Computed values

## NiCo2Al3 (I4/mmm, #139)
PBEsol results
volume per atom: 11.4 A^3/atom

## Sr3V2Se7 (I4/mmm, #139)
r2SCAN results
volume per atom: 25.6 A^3/atom

## K2LaRuO6 (Fm-3m, #225)
PBEsol results
volume per atom: 15.1 A^3/atom

## Mn6NiAs2 (P-62m, #189)
SevenNet-l3i5 (machine-learned potential) results
volume per atom: 13.6 A^3/atom

## NbCo6Mo (P4/mmm, #123)
SevenNet-l3i5 (machine-learned potential) results
volume per atom: 12.0 A^3/atom

## InSnBi (I4mm, #107)
PBEsol results
volume per atom: 27.6 A^3/atom

## Zr2AuGa3 (R-3m), +2.4% biaxial strain in the (11-20) plane
r2SCAN results
volume per atom: 18.0 A^3/atom

## Ga2AlN3 (C222, #21)
PET-OMat-S (machine-learned potential) results
volume per atom: 11.4 A^3/atom